DFT results

MoWO6 (space group P1) | GGA-PBEsol (remark: doubtful) | average nearest-neighbor distance around W (CN = 3): 1.799 Å